Calculated properties

Calculations on the reaction in water of the OH⁻ anion with the silicon nitride model compound Si(NH2)3-NH2 to break the Si–N bond (etchant 1 mol dm⁻³, 1 additional explicit solvent water, associative mechanism) with LC-ωPBE-D3(BJ)/SMD//B3LYP-D4 (remark: this method missed its lab check; a structure keeps a stray imaginary mode; with so few waters the separated reactants lie too high, so the etchant seems too reactive) yield a G_rel of the reactant complex (RC) at 25 °C, with the infinitely separated reactants set to zero of 23.4 kJ/mol.
Calculations on the aqueous oxidation of the Ge-H bond of Ge(SiH3)2(OH)-H (a cluster model of SiGe) by HO2⁻ (3 further explicit waters, etchant at 1 mol/L, one-step oxidation) with LC-ωPBE-D3(BJ)/SMD//B3LYP-D4 (remark: this method missed its lab check) yield a G_rel of the reactant complex (RC) at 25 °C, with the infinitely separated reactants set to zero of 22.4 kJ/mol, a transition-state Gibbs free energy relative to separated reactants, Ge-O and H-O formation, Ge-H and O-O cleavage and H transfer at 25 °C of 138.7 kJ/mol and a ΔG of the product complex vs. separated reactants (25 °C) of -357.1 kJ/mol.
Calculations on aqueous In-As scission with OH⁻ as the etching species (In(OH)2(H2O)-AsH2 cluster for InAs) (explicit solvation by 6 extra waters, 1 molar etchant, hydrolytic mechanism) with ωB97M-V/SMD//B3LYP-D4 (remark: this method missed its lab check; includes the metal's uptake of water; the metal may hold too few waters) yield a G_rel of the reactant complex (RC) at 25 °C, with the infinitely separated reactants set to zero of -45.8 kJ/mol, a first transition-state Gibbs energy relative to separated reactants for In–As bond breaking at 25 °C of 54.1 kJ/mol, a ΔG(INT) vs. separated reactants, bond cleaved and no new non-water ligand on the metal, 25 °C of 45.2 kJ/mol, a ΔG of TS2 vs. separated reactants (H transfer, 25 °C) of 57.4 kJ/mol and a ΔG of the product complex vs. separated reactants (25 °C) of -0.2 kJ/mol.
With LC-ωPBE-D3(BJ)/SMD//B3LYP-D4, we obtain for the breaking of the Si-N bond of the SiN_x model cluster Si(NHSiH3)F2-NHSiH3 by the H3PO4/H3O⁺ pair in water (3 more waters included explicitly, 1 mol dm⁻³ etchant with its components already associated, proceeds associatively) (remark: this method missed its lab check) a G_rel of the reactant complex (RC) at 25 °C, with the infinitely separated reactants set to zero of 32.6 kJ/mol, a G(TS1) − G(separated reactants) for Si–O formation at 25 °C of 50.6 kJ/mol, a Gibbs free energy at 25 °C of adduct intermediate Int1 referenced to the infinitely separated reactants of 10.6 kJ/mol, a ΔG of the second intermediate vs. separated reactants (adduct, 25 °C) of -8.4 kJ/mol and a ΔG of the product complex vs. separated reactants (25 °C) of -47.4 kJ/mol.
Calculations on the aqueous cleavage of the Si-O bond of Si(OH)2F-OH by F⁻ with NH4⁺ (3 more waters included explicitly, 1 mol dm⁻³ etchant with its components already associated, proceeds associatively) with LC-ωPBE-D3(BJ)/SMD//B3LYP-D4 (remark: this method missed its lab check) yield a G_rel of the reactant complex (RC) at 25 °C, with the infinitely separated reactants set to zero of 5.2 kJ/mol, a G(TS1) − G(separated reactants) for Si–F formation at 25 °C of 28.6 kJ/mol, a Gibbs free energy at 25 °C of adduct intermediate Int1 referenced to the infinitely separated reactants of 2.9 kJ/mol, a ΔG(TS3, Si–O cleavage + H transfer) vs. separated reactants at 25 °C of 56.3 kJ/mol and a ΔG of the product complex vs. separated reactants (25 °C) of 18.6 kJ/mol.
Calculations on Si–O scission in Si(OH)3-OH(aq) by H3PO4 + H3O⁺ (3 more waters included explicitly, 1 mol dm⁻³ etchant with its components already associated, proceeds associatively) with LC-ωPBE-D3(BJ)/SMD//B3LYP-D4 (remark: this method missed its lab check) yield a G_rel of the reactant complex (RC) at 25 °C, with the infinitely separated reactants set to zero of 23.8 kJ/mol, a G(TS1) − G(separated reactants) for Si–O formation at 25 °C of 50.0 kJ/mol, a Gibbs free energy of the intermediate (adduct) relative to the separated reactants at 25 °C of 34.4 kJ/mol, a ΔG‡(TS2) with respect to the separated reactants for Si–O bond scission at 25 °C of 58.3 kJ/mol and a ΔG of the product complex vs. separated reactants (25 °C) of 22.7 kJ/mol.
Calculations on the aqueous cleavage of the Si-N bond of Si(CH3)(NH2)2-NHSiH3 (a cluster model of SiCN) by HF2⁻ with NH4⁺ (3 further explicit waters, etchant at 1 mol/L, its parts already together, associative path) with ωB97M-V/SMD//B3LYP-D4 (remark: this method missed its lab check) yield a G_rel of the reactant complex (RC) at 25 °C, with the infinitely separated reactants set to zero of 8.3 kJ/mol, a G(TS1) − G(separated reactants) for Si–F formation at 25 °C of 25.6 kJ/mol, a Gibbs free energy at 25 °C of adduct intermediate Int1 referenced to the infinitely separated reactants of -32.1 kJ/mol, a ΔG of TS2 vs. separated reactants (H transfer, 25 °C) of -15.9 kJ/mol, a ΔG of the second intermediate vs. separated reactants (adduct, 25 °C) of -23.7 kJ/mol and a free energy of the Si–F bond-forming transition state TS3 relative to the isolated reactants at 25 °C of -2.8 kJ/mol.
With ωB97M-V/C-PCM//B3LYP-D4, we obtain for the aqueous oxidation of the Si-As bond of SiH2(OH)-AsH2 (a cluster model of arsenic-doped silicon) by H2O2 with HF (1 mol dm⁻³ preassociated etchant, 3 further water molecules treated explicitly, oxidation in more than one elementary step) (remark: this method missed its lab check) a G_rel of the reactant complex (RC) at 25 °C, with the infinitely separated reactants set to zero of 20.0 kJ/mol, a Gibbs free energy of the intermediate (adduct) relative to the separated reactants at 25 °C of 80.5 kJ/mol, a relative Gibbs energy of transition state 2 (separated reactants = 0), As–O formation with Si–As and O–O cleavage and 2 H transfers, 25 °C of 84.1 kJ/mol and a ΔG of the product complex vs. separated reactants (25 °C) of -378.0 kJ/mol.
With ωB97M-V/C-PCM//B3LYP-D4, we obtain for the aqueous oxidation of the Si-Ge bond of Si(GeH3)2(OH)-GeH3 (a cluster model of SiGe) by H2O2 with NH3 (3 further explicit waters, etchant at 1 mol/L, its parts already together, multistep oxidation) (remark: this method missed its lab check) a G_rel of the reactant complex (RC) at 25 °C, with the infinitely separated reactants set to zero of 17.1 kJ/mol, a G(TS1) − G(separated reactants) for Si–O formation at 25 °C of 73.2 kJ/mol, a Gibbs free energy of the intermediate (adduct) relative to the separated reactants at 25 °C of 30.3 kJ/mol, a Gibbs free energy of TS2 (Ge–O bond formation, Si–Ge and O–O bond cleavage, H transfer) relative to the separated reactants at 25 °C of 58.1 kJ/mol and a ΔG of the product complex vs. separated reactants (25 °C) of -415.9 kJ/mol.
Calculations on the aqueous cleavage of the Si-Si bond of SiH(OSiH3)(SiH3)-SiH3 (a cluster model of silicon's native oxide) by water (helped by H3PO4) (3 additional explicit H₂O, etchant at 1 mol L⁻¹, associative reaction path) with r2SCAN-D4/SMD//B3LYP-D4 (remark: this method missed its lab check) yield a G_rel of the reactant complex (RC) at 25 °C, with the infinitely separated reactants set to zero of 23.2 kJ/mol, a Gibbs free energy of the first transition state (Si-O bond formation and H transfer) relative to the separated reactants at 25 °C of 105.8 kJ/mol, a Gibbs free energy at 25 °C of adduct intermediate Int1 referenced to the infinitely separated reactants of 90.3 kJ/mol, a ΔG(separated reactants → TS2) for Si–Si bond cleavage at 25 °C of 120.4 kJ/mol, a ΔG(IM2) relative to isolated reactants (bond cleaved, new group on central atom, T = 25 °C) of 80.6 kJ/mol and a ΔG of the product complex vs. separated reactants (25 °C) of -70.4 kJ/mol.
Calculations on the aqueous cleavage of the Si-N bond of Si(CH3)(NH2)2-NHSiH3 (a cluster model of SiCN) by H3PO4 with H3O⁺ (3 further explicit waters, etchant at 1 mol/L, its parts already together, associative path) with PBE0-D3(BJ)/SMD//B3LYP-D4 (remark: this method missed its lab check) yield a G_rel of the reactant complex (RC) at 25 °C, with the infinitely separated reactants set to zero of -50.0 kJ/mol, a G(TS1) − G(separated reactants) for Si–O formation at 25 °C of -26.5 kJ/mol, a Gibbs free energy at 25 °C of adduct intermediate Int1 referenced to the infinitely separated reactants of -94.7 kJ/mol, a ΔG of TS2 vs. separated reactants (H transfer, 25 °C) of -60.4 kJ/mol, a ΔG of the second intermediate vs. separated reactants (adduct, 25 °C) of -70.6 kJ/mol and a relative Gibbs energy of TS3 (Si-N scission, 25 °C, separated reactants = 0) of -51.5 kJ/mol.
Calculations on aqueous Si-O scission with HF2⁻ as the etching species (Si(OSiH3)(OH)2-OSiH3 cluster for SiO2) (2 additional explicit H₂O, etchant at 1 mol L⁻¹, associative reaction path) with LC-ωPBE-D3(BJ)/SMD//B3LYP-D4 (remark: this method missed its lab check) yield a G_rel of the reactant complex (RC) at 25 °C, with the infinitely separated reactants set to zero of 15.9 kJ/mol, a G(TS1) − G(separated reactants) for Si–F formation at 25 °C of 51.6 kJ/mol, a Gibbs free energy at 25 °C of adduct intermediate Int1 referenced to the infinitely separated reactants of 37.9 kJ/mol, a ΔG of the second intermediate vs. separated reactants (adduct, 25 °C) of 41.0 kJ/mol, a relative Gibbs energy of TS3 (Si-O scission, 25 °C, separated reactants = 0) of 46.3 kJ/mol and a ΔG of the product complex vs. separated reactants (25 °C) of 19.4 kJ/mol.
With PBE0-D3(BJ)/SMD//B3LYP-D4, we obtain for the aqueous cleavage of the Si-O bond of SiF3-OGa(OH)2(H2O) (a cluster model of a silicate of Ga) by water (3 further explicit waters, in pure water, associative path) (remark: this method missed its lab check; includes the metal's uptake of water; the metal may hold too few waters; forms with a further bridge, which can be much lower, were left out) a G_rel of the reactant complex (RC) at 25 °C, with the infinitely separated reactants set to zero of -24.1 kJ/mol, a Gibbs free energy of the first transition state (Si-O bond formation and H transfer) relative to the separated reactants at 25 °C of 15.2 kJ/mol, a Gibbs free energy at 25 °C of adduct intermediate Int1 referenced to the infinitely separated reactants of -3.2 kJ/mol, a ΔG of TS2 vs. separated reactants (H transfer, 25 °C) of 7.4 kJ/mol, a ΔG of the second intermediate vs. separated reactants (adduct, 25 °C) of -8.2 kJ/mol and a relative Gibbs energy of TS3 (Si-O scission, 25 °C, separated reactants = 0) of 18.0 kJ/mol.
Calculations on Si–Si bond cleavage in Si(OH)3-Si(GeH3)3 (SiGe cluster model) by H2O in aqueous solution (model with 3 extra explicit waters, reacting directly in pure water without forming an adduct) with PBE0-D3(BJ)/SMD//B3LYP-D4 (remark: this method missed its lab check) yield a G_rel of the reactant complex (RC) at 25 °C, with the infinitely separated reactants set to zero of -1.8 kJ/mol, a ΔG‡ relative to separated reactants at 25 °C (TS1: Si–O forming, Si–Si breaking, H transfer) of 79.6 kJ/mol, a Gibbs energy with respect to the infinitely separated reactants of the intermediate with the bond cleaved and a new group attached to the centre at 25 °C of 41.6 kJ/mol, a ΔG of TS2 vs. separated reactants (H transfer, 25 °C) of 42.0 kJ/mol and a ΔG of the product complex vs. separated reactants (25 °C) of -65.5 kJ/mol.
Calculations on the etch reaction of GeH(GeH3)2-GeH3 with NH4⁺/HF2⁻ (germanium cluster model, Ge-Ge bond breaking, aqueous) (with 3 extra waters treated explicitly, 1 mol L⁻¹ preassembled etchant, direct pathway involving no adduct) with ωB97M-V/C-PCM//B3LYP-D4 (remark: this method missed its lab check) yield a G_rel of the reactant complex (RC) at 25 °C, with the infinitely separated reactants set to zero of 49.4 kJ/mol, a Gibbs energy with respect to the infinitely separated reactants of the intermediate with the bond cleaved and a new group attached to the centre at 25 °C of 161.1 kJ/mol and a ΔG of the product complex vs. separated reactants (25 °C) of 59.9 kJ/mol.
With LC-ωPBE-D3(BJ)/SMD//B3LYP-D4, we obtain for the Si(OH)F2-CH3 + H2O reaction (aqueous, NH3-assisted, Si-C cleavage, low-k OSG cluster model) (3 additional explicit H₂O, etchant at 1 mol L⁻¹, associative reaction path) (remark: this method missed its lab check) a G_rel of the reactant complex (RC) at 25 °C, with the infinitely separated reactants set to zero of 7.5 kJ/mol, a Gibbs free energy of the first transition state (Si-O bond formation and H transfer) relative to the separated reactants at 25 °C of 46.8 kJ/mol, a Gibbs free energy of the intermediate (adduct) relative to the separated reactants at 25 °C of 7.2 kJ/mol, a G(TS2) − ΣG(isolated reactants) for Si–C bond breaking with H transfer at 25 °C of 146.7 kJ/mol and a ΔG of the product complex vs. separated reactants (25 °C) of -77.6 kJ/mol.
Calculations on Ti-N cleavage by aqueous OH⁻ etchant on surface-oxidized Ti nitride (surface cluster model TiF3-NHTi(OH)3) (explicit solvation by 3 extra waters, 1 molar etchant, hydrolytic mechanism) with LC-ωPBE-D3(BJ)/SMD//B3LYP-D4 (remark: this method missed its lab check; includes the metal's uptake of water; the metal may hold too few waters; forms with a further bridge, which can be much lower, were left out) yield a G_rel of the reactant complex (RC) at 25 °C, with the infinitely separated reactants set to zero of -138.5 kJ/mol and a ΔG of the product complex vs. separated reactants (25 °C) of -187.8 kJ/mol.
With PBE0-D3(BJ)/SMD//B3LYP-D4, we obtain for the InCl2(H2O)-NHIn(OH)2(H2O) + H2O2(aq) In-N bond-cleavage step without O-O scission, on a cluster model of InN (3 additional explicit waters, etchant concentration 1 mol/L, via initial coordination of the entering group to the metal) (remark: this method missed its lab check; includes the metal's uptake of water; the metal may hold too few waters; forms with a further bridge, which can be much lower, were left out) a G_rel of the reactant complex (RC) at 25 °C, with the infinitely separated reactants set to zero of -14.5 kJ/mol, a Gibbs free energy of the first transition state (In-O bond formation and H transfer) relative to the separated reactants at 25 °C of 13.3 kJ/mol, a G(intermediate) − G(separated reactants) at 25 °C (bond intact, new non-aqua ligand on the metal) of -4.0 kJ/mol, a ΔG‡ of TS2 (In–N scission with 2 H transfers, 25 °C) measured from the separated reactants of 51.8 kJ/mol and a ΔG of the product complex vs. separated reactants (25 °C) of -32.3 kJ/mol.
With LC-ωPBE-D3(BJ)/SMD//B3LYP-D4, we obtain for the aqueous cleavage of the Si-N bond of the silicon oxynitride cluster model Si(OSiH3)2(NH2)-NHSiH3 by F⁻ with NH4⁺ (3 more waters included explicitly, 1 mol dm⁻³ etchant with its components already associated, proceeds associatively) (remark: this method missed its lab check) a G_rel of the reactant complex (RC) at 25 °C, with the infinitely separated reactants set to zero of 28.4 kJ/mol, a G(TS1) − G(separated reactants) for Si–F formation at 25 °C of 43.9 kJ/mol, a Gibbs free energy at 25 °C of adduct intermediate Int1 referenced to the infinitely separated reactants of 25.9 kJ/mol, a ΔG of TS2 vs. separated reactants (H transfer, 25 °C) of 25.7 kJ/mol, a ΔG of the second intermediate vs. separated reactants (adduct, 25 °C) of 10.6 kJ/mol and a free energy of the Si–O bond-forming transition state TS3 relative to the isolated reactants at 25 °C of 46.4 kJ/mol.
With r2SCAN-D4/SMD//B3LYP-D4, we obtain for the aqueous oxidation of the Zn-Se bond of Zn(OH)(H2O)2-SeH (a cluster model of ZnSe) by H2O2 (3 further explicit waters, etchant at 1 mol/L, multistep oxidation) (remark: this method missed its lab check; includes the metal's uptake of water; the metal may hold too few waters) a G_rel of the reactant complex (RC) at 25 °C, with the infinitely separated reactants set to zero of -19.3 kJ/mol, a G(TS1) − G(separated reactants) for Zn–O formation at 25 °C of 19.4 kJ/mol, a G(intermediate) − G(separated reactants) at 25 °C (bond intact, new non-aqua ligand on the metal) of -17.3 kJ/mol, a Gibbs free energy of TS2 (Se–O bond formation, Zn–Se and O–O bond cleavage, H transfer) relative to the separated reactants at 25 °C of 44.2 kJ/mol and a ΔG of the product complex vs. separated reactants (25 °C) of -172.4 kJ/mol.
Calculations on the reaction in water in which H2O2, acting with HCl, oxidizes the Ge–Si bond of Ge(SiH3)3-SiH3 (a molecular model of SiGe) (+3 explicit H2O, [preassociated etchant] = 1 M, one-step oxidation) with PBE0-D3(BJ)/SMD//B3LYP-D4 (remark: this method missed its lab check) yield a G_rel of the reactant complex (RC) at 25 °C, with the infinitely separated reactants set to zero of 33.3 kJ/mol, a ΔGTS relative to separated reactants, Ge-O formation, Si-O formation, Ge-Si scission, O-O scission and H transfer, 25 °C of 121.1 kJ/mol and a ΔG of the product complex vs. separated reactants (25 °C) of -384.5 kJ/mol.
Calculations on the Si–Si bond-breaking reaction of Si(SiH3)(OH)2-SiH3, a cluster model for silicon, with HF plus HCl in water (3 more waters included explicitly, 1 mol dm⁻³ etchant with its components already associated, proceeds associatively) with DLPNO-CCSD(T)/CBS//B3LYP-D4 plus ωB97M-V/SMD solvation (remark: this method missed its lab check) yield a G_rel of the reactant complex (RC) at 25 °C, with the infinitely separated reactants set to zero of 11.7 kJ/mol.
With PBE0-D3(BJ)/SMD//B3LYP-D4, we obtain for the aqueous cleavage of the Zn-O bond of Zn(OH)(H2O)2-OZn(OH)(H2O)2 (a cluster model of an oxide of In, Ga, Zn or Sn, such as IGZO or ITO) by HF2⁻ with NH4⁺ (reactants plus 3 explicit H2O, preformed etchant complex conc. 1 M, incoming group attaches to the metal first) (remark: this method missed its lab check; includes the metal's uptake of water; the metal may hold too few waters; forms with a further bridge, which can be much lower, were left out) a G_rel of the reactant complex (RC) at 25 °C, with the infinitely separated reactants set to zero of -30.9 kJ/mol, a G(TS1) − G(separated reactants) for Zn–F formation at 25 °C of -17.9 kJ/mol, a ΔG‡(TS2) with respect to the separated reactants for Zn–O bond scission at 25 °C of -6.3 kJ/mol and a ΔG of the product complex vs. separated reactants (25 °C) of -26.6 kJ/mol.
With ωB97M-V/SMD//B3LYP-D4, we obtain for the splitting of GaF2(H2O)-OGa(OH)2(H2O) (Ga2O3 model cluster) at the Ga–O bond by H2O2 (its O–O bond remaining unbroken) under aqueous conditions (3 additional explicit waters, etchant concentration 1 mol/L, via initial coordination of the entering group to the metal) (remark: this method missed its lab check; includes the metal's uptake of water; the metal may hold too few waters; forms with a further bridge, which can be much lower, were left out) a G_rel of the reactant complex (RC) at 25 °C, with the infinitely separated reactants set to zero of -30.3 kJ/mol, a Gibbs free energy of the first transition state (Ga-O bond formation and H transfer) relative to the separated reactants at 25 °C of 2.8 kJ/mol, a G(intermediate) − G(separated reactants) at 25 °C (bond intact, new non-aqua ligand on the metal) of -22.0 kJ/mol, a ΔG‡(TS2) with respect to the separated reactants for Ga–O bond scission at 25 °C of 13.5 kJ/mol and a ΔG of the product complex vs. separated reactants (25 °C) of -3.8 kJ/mol.